Simulation summary

Crystal; Symmetry; Functional; Mean distance from Pd to its 14 nearest neighbours [Å]; Mean distance from Ni to its 14 nearest neighbours [Å]
Sc8Rh4Co2NiPd; P2/m; r²SCAN; 2.975; 2.949